First-principles data

According to r²SCAN, Cr2P3 (C2/m) has a ΔHf of -0.37 eV per atom. According to r²SCAN, Mg14HfBi (P-6m2) has a ΔHf of 0.02 eV per atom. According to r²SCAN, ordered Cs0.5Li0.5RuO4 (C2/m) has a ΔHf of -1.19 eV per atom. According to r²SCAN, LaRu2GeSi (I4mm) has a ΔHf of -0.84 eV per atom. According to r²SCAN, Mg4AuBi (P4/mmm) has a ΔHf of -0.39 eV per atom. At the r²SCAN level, CeIr5 (P6/mmm) shows a ΔHf of -0.38 eV per atom. According to r²SCAN, La2Zn3Sn (Fmmm) has a ΔHf of -0.56 eV per atom. At the r²SCAN level, HfZr4Zn3 (P4/mmm) shows a ΔHf of -0.22 eV per atom.